{"formula": "monoclinic HfO2", "sg": "P21/c", "case": "interstitial N, net spin 0 μB at charge -1 and 1 μB at charge -2", "xc": "r2SCAN + one-dimensional multiphonon theory with HSE06 coupling", "remark": "one charge is never the lowest (negative U); one vibration describes it poorly; the host also self-traps holes; other routes probably dominate; such values missed their lab check badly, and real capture can be far faster", "hole trapping cross-section at 300 K, direct multiphonon mechanism, trap charge -2 before capture [cm²]": 1.7e-20}